Calculated properties

formula, space group, system, method, remark, result
Pb₃SSe₃Sn, P1, "neutral antisite sulfur on the lead sublattice (S_Pb) (site 2 of 3), 32-atom cell", hybrid DFT (HSE06), -, average nearest-neighbor outward relaxation at the defect site 0.018 Å; largest displacement of a host atom 0.428 Å
F₈Ni₂SrZn, Cmmm, "oxygen-on-fluorine substitution (O_F) (next to 2 Ni and 1 Zn), 1 in 32", r2SCAN+rVV10, -, substitutional energy 2.76 eV
Pt₂ScSrZn, I-4m2, "(100) slab, 6.3 Å film", hybrid DFT (HSE06), -, theoretical band gap 0.00 eV
CoFe₃Mn₃, R3m, "(11-20) slab, 6.1 Å film", optPBE-vdW, not the ground state; doubtful, workfunction 4.27 eV